Formula  Symmetry  Method  Average DOS within approximately ±0.2 eV of the Fermi level [states/eV per atom]
WSb4  C2/c  r2SCAN+rVV10  0.310